Computed values

diamond cubic silicon, Fe_i–Ga_Si center, S = 3/2 center, net charge 0, symmetry ~C3v
functional: DD-PBE0 on HSE06 geometries
total iron spin population: 2.57 electrons
total gallium spin population: 0.05 electrons
total silicon spin population: 0.39 electrons

wurtzite GaN (P63mc), interstitial Fe, charge +3, spin 5/2, about C3v symmetry
functional: r2SCAN on HSE06 geometries
total iron spin population: 3.66 electrons
total gallium spin population: 0.06 electrons
total nitrogen spin population: 1.27 electrons